{"formula": "clean Mo(110) vs. a-Si3N4, σ(NH2) = 4.3 nm⁻², σ(NH) = 4.3 nm⁻²", "case": "initial uptake of bis(acetylacetonato)dioxomolybdenum after the inhibitor acetic acid (100 Pa; a full layer wherever it stays), partial pressure of the precursor: 10 Pa", "xc": "transition-state theory on optB88-vdW//r2SCAN+rVV10 (no better than guessing on published processes)", "remark": "r2SCAN+rVV10 missed its lab check on sticking probabilities; first steps on ideal surfaces, not a film's selectivity; one patch of a glass that a learned potential made; the slab has a lower form; this approach missed its lab check on selectivity; uptake on Si3N4 is rough", "log10 of the uptake rate on Mo(110) over that on Si3N4 (150 °C)": 16.9}